| Formula | Symmetry | Case | Functional | Computed VBM–CBM gap [eV] | observed |
|---|---|---|---|---|---|
| strontium calcium titanium oxide SrCaTi₂O₆ | P4/mmm | - | r2SCAN | 2.29 | - |
| PX-phase lead titanate | - | +2.25% biaxial strain in the (001) plane | PBE | 2.47 | - |
| SnPbSi6 | R3m | -0.5% biaxial strain in the (0001) plane | optB88-vdW | 0.00 | - |
| CuAu-ordered Ga₂AsP | - | - | LDA | 0.59 | GaP0.5As0.5 (alloy, F-43m): band gap 2.05 eV |
| BiScO₃ (bismuth scandate) | Pm3̄m | - | LAK | 1.10 | - |
| 2H-AgInO2 | P63/mmc | -3% biaxial strain in the (0001) plane | GW (G0W0@PBE) | 1.29 | unstrained AgInO2 (α, delafossite, R-3m): band gap 1.9 eV |
| TaBiBr | R3m | at 1 GPa | PBE | 0.00 | - |
| cubic CsO₄Cl | F4̄3m | - | HSE06@PBE | 7.22 | - |
| lead bismuth tantalum oxide Pb₂BiTaO₆ | Pmm2 | - | r2SCAN+rVV10 | 1.59 | - |
| InOF (indium oxyfluoride) | Fddd | - | HSE06@PBE | 2.78 | - |
| yttrium lutetium aluminum oxide YLuAl₂O₆ | I4̄2m | on the lattice of LaLuAl2O6 | r2SCAN+rVV10 | 4.25 | - |
| potassium rubidium nickel oxide KRb₃Ni₂O₄ | Amm2 | +1.2% biaxial strain in the (001) plane | WC | 0.96 | - |
| WMo3 | P2/m | - | SCAN | 0.00 | - |
| NaO₃I | P2₁3 | - | PBE0@PBE | 5.83 | - |
| titanium zirconium sulfide TiZrS₄ | P3m1 | +1.5% uniaxial strain along [11-20], other dimensions held | GW (G0W0@PBE) | 1.01 | - |
| SrSnO2 | P4mm | on the lattice of BaSnO2 | HSEsol | 1.37 | - |